Computed values

At the PET-OMAD-S+D3(BJ) (machine-learned potential) level, TiSnS3Se (P3m1, no. 156) shows a softest optical mode frequency at q = 0 (negative if unstable) of 43.49 cm-1.
At the PBE level, H2HfMoO6 (R-3, no. 148) shows a softest optical mode frequency at q = 0 (negative if unstable) of -1486 cm-1.
According to Tersoff (force field), wurtzite SiGe ((10-10) plane strained biaxially by +0.8%) has a softest optical mode frequency at q = 0 (negative if unstable) of 126.5 cm-1.
According to optB88-vdW, WMoSe2Te2 (P-6m2) has a softest optical mode frequency at q = 0 (negative if unstable) of 18.92 cm-1.
At the SevenNet-l3i5 (machine-learned potential) level, HfPbSi2O8 (Pmmm, no. 47) shows a softest optical mode frequency at q = 0 (negative if unstable) of -320.6 cm-1.
At the PBEsol level, ScIrSb (P-62m, no. 189) shows a softest optical mode frequency at q = 0 (negative if unstable) of -55.07 cm-1.
At the PET-OMat-S (machine-learned potential) level, RuCuTi2 (P4/mmm, no. 123) shows a softest optical mode frequency at q = 0 (negative if unstable) of 142.2 cm-1.
At the EAM (force field) level, CoCu (R-3m, no. 166) shows a softest optical mode frequency at q = 0 (negative if unstable) of 121.7 cm-1.
According to RPBE, GeSiO4 (F-43m, no. 216) has a softest optical mode frequency at q = 0 (negative if unstable) of -148.5 cm-1.
According to PBEsol, CdZnS2 (P3m1, no. 156) has a softest optical mode frequency at q = 0 (negative if unstable) of 56.55 cm-1 and an average high-frequency dielectric constant of 6.180.
According to LDA, Zr3Ti3Hg2 (R32, no. 155) has a softest optical mode frequency at q = 0 (negative if unstable) of 86.58 cm-1.
According to MACE-MPA-0 (machine-learned potential), Hg4SSeTe2 (P2/m, no. 10) has a softest optical mode frequency at q = 0 (negative if unstable) of -99.60 cm-1.
According to rigid-ion Morse (force field), Zr3GeO8 (Amm2, no. 38) has a softest optical mode frequency at q = 0 (negative if unstable) of -178.7 cm-1.
According to LDA, wurtzite ZnO (P6_3mc, no. 186) has a softest optical mode frequency at q = 0 (negative if unstable) of 94.61 cm-1.
At the PET-OMAD-S+D3(BJ) (machine-learned potential) level, Ga4TeSeS2 (P3m1, no. 156) shows a softest optical mode frequency at q = 0 (negative if unstable) of 29.81 cm-1.
According to PBEsol, half-Heusler NiTiSb (lattice parameters set to NiMnSb values) has a softest optical mode frequency at q = 0 (negative if unstable) of 225.4 cm-1.
According to GFN1-xTB (tight binding), InGa2N3 (I-4m2, no. 119) ((001) biaxial strain, ε∥ = +2%, ε⊥ = 0) has a softest optical mode frequency at q = 0 (negative if unstable) of 90.01 cm-1.
According to Stillinger-Weber (force field), CdHgSeTe (R3m) (at 2 GPa) has a softest optical mode frequency at q = 0 (negative if unstable) of 52.37 cm-1.
According to PET-MAD-S 1.6 (machine-learned potential), In2Ga2As3Sb (Pm, no. 6) has a softest optical mode frequency at q = 0 (negative if unstable) of 37.80 cm-1.
According to MACE-MPA-0 (machine-learned potential), Sr2RuNbO6 (I4/m, no. 87) has a softest optical mode frequency at q = 0 (negative if unstable) of -44.94 cm-1.
According to PET-OMAD-S (machine-learned potential), SnSi5 (P2/m) has a softest optical mode frequency at q = 0 (negative if unstable) of 51.20 cm-1.
According to PET-OMat-S (machine-learned potential), Al3Sb2Bi (I-4m2, no. 119) has a softest optical mode frequency at q = 0 (negative if unstable) of 50.91 cm-1.
According to PET-OMAD-S (machine-learned potential), NaGaBiI (P6_3mc, no. 186) has a softest optical mode frequency at q = 0 (negative if unstable) of -52.04 cm-1.
According to SevenNet-l3i5+D3(BJ) (machine-learned potential), BaSrTi2O6 (Amm2) (+2.4% biaxial strain in the (001) plane) has a softest optical mode frequency at q = 0 (negative if unstable) of -200.3 cm-1.
According to LDA, wurtzite AlN has a softest optical mode frequency at q = 0 (negative if unstable) of 238.8 cm-1.
At the PBEsol level, tetragonal PbTiO3 (P4mm, no. 99) shows a softest optical mode frequency at q = 0 (negative if unstable) of 89.40 cm-1.
At the GFN1-xTB (tight binding) level, zinc-blende InP (F-43m) (-3% uniaxial strain along [110]) shows a softest optical mode frequency at q = 0 (negative if unstable) of 335.6 cm-1.
According to MACE-MPA-0 (machine-learned potential), CoPtNi2 (P4mm) has a softest optical mode frequency at q = 0 (negative if unstable) of 106.4 cm-1.
According to GFN1-xTB (tight binding), fluorite-type CoSi2 (Fm-3m) (+1.6% biaxial strain in the (001) plane, other dimensions held) has a softest optical mode frequency at q = 0 (negative if unstable) of 269.4 cm-1.
At the rVV10 level, FeSi2 (P4/mmm) (+1.5% uniaxial strain along [100]) (remark: doubtful: differences from other cells or methods may come from unequal k-meshes, smearings or other settings) shows a softest optical mode frequency at q = 0 (negative if unstable) of 220.7 cm-1.
At the SevenNet-l3i5 (machine-learned potential) level, Mg2ZrTiO6 (Amm2, no. 38) shows a softest optical mode frequency at q = 0 (negative if unstable) of -114.9 cm-1.
At the SevenNet-0 (machine-learned potential) level, Ba3AlPO7 (P6_3mc, no. 186) shows a softest optical mode frequency at q = 0 (negative if unstable) of -63.75 cm-1.